DFT results

At the r²SCAN level, V substituting for W in WMo2C3 [P-6m2] (1 in 4) shows a density of states within about 0.4 eV of the Fermi level of 0.244 states/eV per atom.
According to rSCAN, Al4Co [R-3m] has a density of states within about 0.4 eV of the Fermi level of 0.447 states/eV per atom, a spin polarisation near the Fermi level of -20.57 % and a largest spin moment on one atom of 1.044 μB.
According to GGA-PBE, ordered Hf0.25Zr0.5Ti0.25Si2 [Cm] has a density of states within about 0.4 eV of the Fermi level of 0.268 states/eV per atom.
According to GGA-PBE, RuSi [P-6m2] has a density of states within about 0.4 eV of the Fermi level of 0.562 states/eV per atom.
According to optB88-vdW, a neutral Te-on-Ti antisite in MoTiSe2Te2 [P3m1] (24-atom cell) has a density of states within about 0.4 eV of the Fermi level of 0.323 states/eV per atom.
According to GGA-PBEsol, the (010) facet of orthorhombic PtSi (5.4 Å film) has a density of states within about 0.4 eV of the Fermi level of 0.424 states/eV per atom.
According to r²SCAN, Si_P in CuCaP [P6_3/mmc] (1 in 8) has a density of states within about 0.4 eV of the Fermi level of 0.133 states/eV per atom.
At the SCAN level, Ge_Al in AlFeCo2 [P4/mmm] (25% Ge) shows a density of states within about 0.4 eV of the Fermi level of 0.266 states/eV per atom, a spin polarisation near the Fermi level of 27.01 %, a net spin moment of the cell of 21.6 μB and a largest spin moment on one atom of 3.018 μB.
According to LAK, P_Ge in Si3CGe2 [Imm2] (25% P) has a density of states within about 0.4 eV of the Fermi level of 0.132 states/eV per atom.
According to r²SCAN, NbVMo2S8 [P-6m2] has a density of states within about 0.4 eV of the Fermi level of 0.282 states/eV per atom, a spin polarisation near the Fermi level of -7.54 % and a largest spin moment on one atom of 0.992 μB.
According to GGA-PBE, Zr3Ti4PdSi8 [Pm] has a density of states within about 0.4 eV of the Fermi level of 0.538 states/eV per atom.
At the GGA-PBE level, a neutral Zr vacancy (site 1 of 4) in HfZr4C2N3 [Cm] (30-atom cell) shows a density of states within about 0.4 eV of the Fermi level of 0.218 states/eV per atom.
At the r²SCAN level, Sn2CdPb3Te4Se2 [Cmmm] shows a density of states within about 0.4 eV of the Fermi level of 0.090 states/eV per atom.
According to PW91, a neutral N-on-C antisite in Ti3HfCN3 [R3m] (32-atom cell) has a density of states within about 0.4 eV of the Fermi level of 0.373 states/eV per atom.
According to GGA-PBEsol, As substituting for Si (next to 4 Pd, 2 Pt and 2 Si) in PtPdSi2 [Pmc21] (under +2.4% of biaxial strain in the (010) plane (on the ordered crystal's own axes), 25% As) has a density of states within about 0.4 eV of the Fermi level of 0.326 states/eV per atom.
At the LAK level, Si_Ge in Al2LaGe2 [P-3m1] (1 in 12) shows a density of states within about 0.4 eV of the Fermi level of 0.339 states/eV per atom.